First-principles data

N at the Σ3 (111)[1-10] symmetric tilt grain boundary in bcc W, most stable site, one solute atom per 0.70 nm²
functional: r2SCAN
d_min(N-W) at the N solute: 2.14 Å
Bader charge of the N solute: -1.59 e
Voronoi volume of the N solute: 10.8 Å³